Computed values

crystal & space group & system & theory & remark & result & measured \\
\hline
InHgAsTe & R3m & (01$\bar{1}$5)-oriented surface & DFT-PBE & - & surface energy 0.30 J m⁻² & - \\
Si: the Si(001) surface with 1 B and 3 Ge added, and 1 Si removed, structure 76ca84 & - & - & our DFT code (PBEsol) & - & ΔE vs. initial structure -0.46 eV & - \\
ZnBa$_{2}$Sb$_{2}$ & Ibam & - & DFT-r2SCAN & - & formation enthalpy -1.08 eV atom⁻¹ & - \\
KPt2 & Fd-3m & (111) surface, another cut & DFT-PBE & - & surface energy 0.76 J m⁻² & - \\
Ni$_{4}$Th$_{2}$La$_{2}$Cs & Immm & (010)-oriented surface, non-spin-polarized & r2SCAN+rVV10 & - & surface energy 0.07 J m⁻² & - \\
InP with 1×10¹⁵ cm⁻³ Zn at +0.5% strain & - & - & VASP (r2SCAN) & the next with an even envelope & energy separation to the next level 23.2 meV & - \\
LuNaO$_{2}$ & C2 & - & DFT-r2SCAN & - & formation enthalpy -3.04 eV atom⁻¹ & - \\
PdK$_{2}$O$_{2}$ & Immm & - & r2SCAN+rVV10 & - & theoretical density 4.56 g/cm^3; E$_{compound}$ − E$_{competing}$ phases -88 meV atom⁻¹; energy of cohesion 3.63 eV atom⁻¹ & density = 4.436 g/cm³ (X-ray density, X-ray diffraction) \\
BiRb$_{2}$F$_{5}$ & Cmcm & - & DFT-r2SCAN & - & volume per atom 19.3 Å3/atom & - \\
RaAuSb & P63/mmc & - & r2SCAN+rVV10 & - & theoretical density 9.28 g/cm^3; E$_{compound}$ − E$_{competing}$ phases -121 meV atom⁻¹; energy of cohesion 3.73 eV atom⁻¹; density of states at the Fermi level 0.03 per eV per atom & - \\
monoclinic ScIn(AsO₄)₂ & #14 & ion: Mn4+ & r2SCAN+U, scaled to measurement & - & r2SCAN+U photon energy of the ²E_g → ⁴A_2g line of tetravalent manganese 1.80 eV & - \\
NiCoSb & Cmcm & - & DFT-r2SCAN & - & volume per atom 14.1 Å3/atom & - \\
GaCuSiTe$_{4}$ & I$\bar{4}$ & - & DFT-HSE06 & - & calculated minimum direct band gap 2.08 eV & - \\
Sn incorporated in Ge(001) at ε = +1% under Cl exposure with Δμ(Cl) = −0.35 eV & - & - & DFT-r2SCAN & - & surface-clearing potential -0.852 eV; mean value of the surface stress 0.0129 N/m; phase-boundary distance 0.47 eV; segregation energy ΔE$_{seg}$ -0.243 eV & - \\
Cu$_{2}$Tl$_{2}$SiS$_{4}$ & C2/c & - & r2SCAN+rVV10 & - & formation enthalpy -0.48 eV atom⁻¹ & - \\
cubic perovskite CaCsF$_{3}$ & Pm$\bar{3}$m & - & DFT-r2SCAN & - & self-trapping energy E$_{ST}$ of a hole 1.48 eV; self-trapped hole level depth 4.35 eV & - \\